Computed values

Crystal, Space group, Case, Functional, Result
Sc4BiAs2, P21/m, "neutral Sc vacancy (3-fold site), 28-atom cell", r²SCAN+D3(BJ), electronic DOS in a window of about ±0.4 eV centered on the Fermi energy 0.521 states/eV per atom
chalcopyrite-type zinc germanium phosphide, -, "substitutional Cd on the Ge site (Cd_{Ge}), doped with 12.5% cadmium", r²SCAN, a-axis length 5.435 Å; cell length c 10.91 Å; average distance from the dopant site to its 4 nearest neighbors 2.515 Å; atomic volume change ΔΩ/Ω0 1.279 %